KInTe2 (I-42d, no. 122); r²SCAN; magnetization M: 0.00 μB/atom
Nb3Hg (Pm-3n, no. 223); r²SCAN; magnetization M: 0.17 μB/atom
BaTa2O6 (P63/mcm); r²SCAN; magnetization M: 0.00 μB/atom
Yb2VO4 (I41/acd); r2SCAN+U (remark: the magnetic order is undecided); magnetization M: 0.00 μB/atom